| Compound | System | Method | Remark | Quadrupole coupling C_Q of ¹¹⁵In [MHz] |
|---|---|---|---|---|
| amorphous InGaZnO4 | In atom (bonded to 6 O; 3.95 Å from the defect) at an O vacancy (charge 0; the missing O was bonded to 1 In, 1 Ga and 2 Zn; nearest metals In at 1.7 Å, Ga at 1.7 Å, Zn at 2.4 Å, Zn at 2.8 Å and In at 3.6 Å) | HSE06 on r2SCAN geometries | such values missed their lab check, which had only other elements; a learned potential made the glass | 156 |